Simulation summary

- intermetallic Ni2CuIn3 [Cmmm, orthorhombic]: DFT (r2SCAN) volume 17.4 Å³ per atom